DFT results

## α-cristobalite SiO2(101) surface with a single-silanol density of 4.9 nm⁻², reaction O-H* + V(NEtMe)4 → O-V(NEtMe)3* + HNEtMe (first ligand exchange), 1.63 nm² cell
ωB97M-V//r2SCAN+rVV10 results
remark: not checked against measurements
adsorption energy before reaction (negative if bound): -1.04 eV
reaction energy (from the separated reactants to the separated products, at the best site found): -1.47 eV

## α-Al2O3 (R-3c), Ga on Al's site next to a vacancy of O, charge -2
DFT-r2SCAN results
Bader charge of Al (mean over 2 atoms 2.8 Å from the defect's centre, the higher in value of 2 sorts there): 2.52 e
Bader charge of Al (one atom 3.0 Å from the defect's centre): 2.49 e
Bader charge of O (mean over 2 atoms 3.1 Å from the defect's centre): -1.69 e
Bader charge of Al (one atom 3.1 Å from the defect's centre): 2.52 e
Bader charge of O (mean over 2 atoms 3.2 Å from the defect's centre): -1.69 e
Bader charge of Al (one atom 3.9 Å from the defect's centre): 2.51 e

## the reaction CH3C(CH)(O)O* + O* → CH3C(C)(O)O* + OH* on Ir(100)
harmonic transition-state theory on optB88-vdW//rev-vdW-DF2 results
remark: the same calculation in rev-vdW-DF2 missed its lab check on barriers
log10 of the forward rate constant in s⁻¹ (200 °C, per site at unit coverages): 5.6
log10 of the forward rate constant in s⁻¹ (300 °C, per site at unit coverages): 6.9
log10 of the forward rate constant in s⁻¹ (400 °C, per site at unit coverages): 7.8
log10 of the backward rate constant in s⁻¹ (300 °C, per site at unit coverages): 7.7

## (-111) face of monoclinic-phase HfO2 hydroxylated to 2.3 terminal and 2.3 bridging OH nm⁻² with 2.3 coadsorbed H2O nm⁻², C atom (in C12H33HfN4; bonded to 3 H and C; one of 4 alike) of reacted Hf(NEtMe)4 (turned into C12H33HfN4 (with H from the slab, on Hf and O)), coverage 0.76 per nm²
r2SCAN+rVV10 results
remark: other products may be lower
bond length C-H: 1.09 Å
bond length C-C: 1.52 Å
height above the adsorbate-free surface's top heavy atom: 4.8 Å

## SiH2Cl2* dissociation to SiH2Cl* and Cl* on CH3CH(CH3)O-precovered (4.4 nm⁻²), Si-terminated C54-TiSi2(111), 1.36 nm² cell
RPBE//rev-vdW-DF2 results
remark: the surface itself rearranges; the layer rearranges into a higher form than its reference, and a lower one may exist; the layer has a lower arrangement that the search missed; counts from the reactant's rearranged layer; the top may be too high, as its layer is in a higher form than the reactant's; the search may have missed a lower arrangement of the layer; getting through the layer probably has a higher barrier
reverse activation barrier from the separately adsorbed products: 0.34 eV

## Si–O cleavage reaction SiF3–OZr(OH)3 + F⁻ in water (zirconium silicate cluster model), 3 further explicit waters, etchant at 1 mol/L, associative path
LC-ωPBE-D3(BJ)/SMD//B3LYP-D4 results
remark: this method missed its lab check; includes the metal's uptake of water; the metal may hold too few waters; forms with a further bridge, which can be much lower, were left out
Gibbs energy of the reactant complex relative to the separated reactants (25 °C): -21.6 kJ/mol
Gibbs energy of the first transition state relative to the separated reactants (Si-F forms, 25 °C): -17.0 kJ/mol
Gibbs energy of the first intermediate relative to the separated reactants (adduct, 25 °C): -38.0 kJ/mol
Gibbs energy of the second transition state relative to the separated reactants (2 H transfers, 25 °C): -6.8 kJ/mol
Gibbs energy of the second intermediate relative to the separated reactants (adduct, 25 °C): -21.5 kJ/mol
Gibbs energy of the third transition state relative to the separated reactants (Si-O forms and H transfer, 25 °C): -1.7 kJ/mol

## 4H-carborundum (P63mc, No. 186), Nb substituting for Si, 4H polytype, quasi-cubic (k) Si site, neutral, 1 unpaired electron, 1e20 defects/cm³, averaged over directions
HSE06 (partly with r2SCAN force constants) + T-matrix and Boltzmann transport results
remark: the same calculation in r2SCAN missed its lab check; leaves out scattering by the defect's spin or reorientation; rough, as its electronic state depends on the k-points; the force constants are rough
lattice thermal conductivity at 300 K (with only the defect's mass change): 206 W/(m K)
lattice thermal conductivity at 300 K (with only the defect's force-constant change): 177 W/(m K)

## initially bare rutile SnO2(110), after replacing 4.7 O per nm² by 2 F each, removal of one surface atom as SnF4(g), 1.29 nm² cell
rev-vdW-DF2//r2SCAN+rVV10 results
remark: not checked against measurements; an upper bound; sensitive to the slab's thickness
removal energy (at the easiest site found, with any ligands taken from the surface): 5.76 eV

## β-Si3N4(0001) with 6.0 NH2/nm² and 6.0 NH/nm², band of the rock of NH2 bonded to Si (the higher in wavenumber of 2 such; 2 modes per cell) at the reacting site after the step Ru(chd)(CO)3 → Ru(chd)(CO)2* + CO (chd = 1,3-cyclohexadiene), 1.5 nm² cell
r2SCAN+rVV10 results
remark: such values missed their lab check in r2SCAN+rVV10; the product may have lower forms; less sure, as it couples to atoms that were held
harmonic wavenumber of the band's lowest mode: 881 cm-1
harmonic wavenumber of the band's highest mode: 885 cm-1

## amorphous indium gallium zinc oxide with an atomic ratio of In:Ga:Zn = 3:1:2, In atom (bonded to 5 O; to 7 O without the defect; 2.63 Å from the defect) at an O vacancy (charge +2; the missing O was bonded to 2 In, 1 Ga and 1 Zn; nearest metals In at 2.0 Å, Ga at 2.1 Å, In at 2.6 Å, Zn at 2.8 Å and Zn at 3.2 Å)
LAK on r2SCAN geometries results
remark: such values missed their lab check, which had only other elements; a learned potential made the glass; includes a lasting rearrangement of the glass
quadrupole coupling C_Q of ¹¹⁵In: 283 MHz

## one H atom on free-standing monolayer h-BN with a four-atom hole (one B and its three neighbours), where it lands
rev-vdW-DF2 on r2SCAN+rVV10 geometries results
remark: bonds of the sheet break open
net spin moment: 1 μB

## F⁻-induced rupture of the Si–Si bond in the model silicon cluster SiF3-SiH3 in water with NH4⁺ present, 3 further explicit waters, etchant at 1 mol/L, its parts already together, associative path
ωB97M-V/SMD//B3LYP-D4 results
remark: this method missed its lab check; the change with temperature is unreliable
Gibbs energy barrier at 80 °C (largest rise from the reactants or any minimum reached first): 83.5 kJ/mol
log10 of the Eyring rate per bond in s⁻¹ (80 °C, 1 mol/L of preassociated etchant): 0.5

## near-interface C_O with added H in a-SiO2/a-InGaZnO4 (model 2), 6.6 Å into the amorphous InGaZnO4 from interface 1
TASK results
remark: one site in one model; a metastable level in HSE06; the glass itself may hold the carrier; the passivant doesn't stay bonded at the defect; includes a wider rearrangement of the stack; the same calculation in HSE06 missed its lab check
transition level above valence band of amorphous InGaZnO4 (+1/0): 1.58 eV

## amorphous gallium zinc oxide with an atomic Ga:Zn ratio of 2:1, O atom (bonded to 2 Ga and 1 Zn; 3.18 Å from the defect) at an O vacancy (charge +2; the missing O was bonded to 2 Ga and 1 Zn; nearest metals Ga at 2.3 Å, Zn at 2.3 Å, Ga at 2.4 Å, Ga at 3.1 Å and Ga at 3.4 Å)
LAK on r2SCAN geometries results
remark: such values missed their lab check; a learned potential made the glass
quadrupole coupling C_Q of ¹⁷O: 4.87 MHz

## GaAs (gallium monoarsenide), complex formed by B substituting for Ga and the As vacancy, net spin 1 μB at charge 0 and 0 μB at charge -1, in a metastable form at charge 0
DFT-r2SCAN results
remark: the same atoms are lower as another defect; a lower electronic state was found; the pair isn't bound at some charges; one vibration describes it poorly; such barriers missed their lab check, and real ones can be far lower
classical capture barrier from the configuration-coordinate curves (electron capture at charge 0): 0.04 eV
Marcus capture barrier (electron capture at charge 0): 0.01 eV
Marcus capture barrier (hole capture at charge -1): 0.06 eV

## ZrO2:(Zn,W) in the polar Pca2₁ phase, on 3.12% and 3.12% of cation sites respectively, stress-free, one quasi-random Zr30ZnWO64 cell, uniform polarization reversal through the tetragonal structure
DFT-PBEsol results
remark: not checked against measurements
switching barrier: 34.9 meV per formula unit
energy of the reversed state relative to the start, with the dopants left in place: -0.9 meV per formula unit
spontaneous polarization (half the charge switched along c): 53.4 μC/cm²